Simulation summary

Crystal; Space group; Case; Functional; Remark; Result
wurtzite SiC; -; +3% shear strain between [1-100] and [11-20]; TM; -; "strain energy 5.691 meV atom⁻¹; tangential stress 5.928 GPa"
γ-Ge₃N₄; Fd3̄m, #227; +1% uniaxial strain along [001]; r2SCAN; -; "strain energy 0.932 meV atom⁻¹; uniaxial stress σ (positive in tension) 3.020 GPa"
magnesium zinc oxide (MgZnO₂); Pmmn, #59; -1.5% biaxial strain in the (100) plane; rigid-ion Morse (force field); -; "strain energy 4.855 meV atom⁻¹; average in-plane stress (σ_xx + σ_yy)/2 (tensile > 0) -5.706 GPa"
Sr₂OIBr; Ima2, #46; +1.5% biaxial strain in the (100) plane; PBEsol; -; "strain energy 1.836 meV atom⁻¹; average in-plane stress (σ_xx + σ_yy)/2 (tensile > 0) 0.632 GPa"
Ge₄RuP₄; P1, #1; +3% biaxial strain in the (001) plane, other dimensions held; PET-MAD-S 1.6 (machine-learned potential); -; "strain energy 23.21 meV atom⁻¹; average in-plane stress (σ_xx + σ_yy)/2 (tensile > 0) 6.472 GPa"
CN; Pnnm, #58; +0.5% uniaxial strain along [010]; r2SCAN; -; "strain energy 0.231 meV atom⁻¹; uniaxial stress σ (positive in tension) 2.396 GPa"
magnesium zinc telluride (Mg₃Zn₂Te₅); I4̄m2, #119; +1.5% uniaxial strain along [001]; r2SCAN; -; "strain energy 0.721 meV atom⁻¹; uniaxial stress σ (positive in tension) 0.496 GPa"
gallium chloride (GaCl); Cmcm, #63; -0.8% uniaxial strain along [001]; r2SCAN+D3(BJ); doubtful: it relaxed to a cell whose proportions differ from the given one's by over 8%; "strain energy 0.566 meV atom⁻¹; uniaxial stress σ (positive in tension) -0.658 GPa"
AlInN2; P-4m2; +2% uniaxial strain along [100]; PET-OMat-S (machine-learned potential); -; "strain energy 3.512 meV atom⁻¹; uniaxial stress σ (positive in tension) 4.291 GPa"
BaCa₂SeO₆; R3̄, #148; -1% biaxial strain in the (0001) plane; PBEsol; -; "strain energy 2.402 meV atom⁻¹; average in-plane stress (σ_xx + σ_yy)/2 (tensile > 0) -2.470 GPa"
PbNb2O6; C2/m; +3% biaxial strain in the (001) plane, other dimensions held; PBEsol; -; "strain energy 20.52 meV atom⁻¹; average in-plane stress (σ_xx + σ_yy)/2 (tensile > 0) 7.048 GPa"
δ′-Ti₂N; -; -1% biaxial strain in the (001) plane; PET-OMat-S (machine-learned potential); -; "strain energy 3.813 meV atom⁻¹; average in-plane stress (σ_xx + σ_yy)/2 (tensile > 0) -4.867 GPa"
scandium aluminum nitride (Sc₆AlN₇); Immm, #71; +1.6% biaxial strain in the (001) plane, other dimensions held; r2SCAN+rVV10; -; "strain energy 9.384 meV atom⁻¹; average in-plane stress (σ_xx + σ_yy)/2 (tensile > 0) 8.319 GPa"
tetragonal perovskite PbTiO₃; -; -1.2% uniaxial strain along [100]; AM05; -; "strain energy 0.940 meV atom⁻¹; uniaxial stress σ (positive in tension) -1.674 GPa"
cadmium zinc telluride (CdZn₃Te₄); P4̄m2, #115; +1.6% biaxial strain in the (001) plane, other dimensions held; r2SCAN; -; "strain energy 4.763 meV atom⁻¹; average in-plane stress (σ_xx + σ_yy)/2 (tensile > 0) 1.527 GPa"
strontium palladium oxide (SrPdO₃); C2/m, #12; +2% biaxial strain in the (010) plane; PBEsol; -; "strain energy 7.113 meV atom⁻¹; average in-plane stress (σ_xx + σ_yy)/2 (tensile > 0) 4.166 GPa"
YNi₂B₂C; I4/mmm, #139; +2.4% biaxial strain in the (100) plane; CHGNet 0.3.0 (machine-learned potential); -; "strain energy 4.798 meV atom⁻¹; average in-plane stress (σ_xx + σ_yy)/2 (tensile > 0) 2.981 GPa"
As₂Se₃; R3̄m, #166; +3.6% biaxial strain in the (0001) plane; PET-OMAD-S+D3(BJ) (machine-learned potential); -; "strain energy 14.67 meV atom⁻¹; average in-plane stress (σ_xx + σ_yy)/2 (tensile > 0) 2.938 GPa"
BaNiO3; P63mc; +3% uniaxial strain along [11-20], other dimensions held; PBEsol; -; "strain energy 5.318 meV atom⁻¹; uniaxial stress σ (positive in tension) 4.181 GPa"
Ag-Sn compound AgSn₂; Fm3̄m, #225; +0.8% biaxial strain in the (111) plane; r2SCAN+SOC; -; "strain energy -0.244 meV atom⁻¹; average in-plane stress (σ_xx + σ_yy)/2 (tensile > 0) -0.144 GPa"
magnesium telluride (MgTe); R3̄m, #166; -1% uniaxial strain along [11-20]; vdW-DF; -; "strain energy 0.320 meV atom⁻¹; uniaxial stress σ (positive in tension) -0.321 GPa"
InGa₃AsBi₃; Amm2, #38; -0.5% biaxial strain in the (001) plane; LDA; -; "strain energy 0.347 meV atom⁻¹; average in-plane stress (σ_xx + σ_yy)/2 (tensile > 0) -0.342 GPa"
In5As4Sb; R3m; +0.75% uniaxial strain along [11-20]; HSE06; -; "strain energy 0.325 meV atom⁻¹; uniaxial stress σ (positive in tension) 0.531 GPa"
ScAlPAs; R3m, #160; +1% biaxial strain in the (11-20) plane, other dimensions held; r2SCAN; -; "strain energy 2.484 meV atom⁻¹; average in-plane stress (σ_xx + σ_yy)/2 (tensile > 0) 1.597 GPa"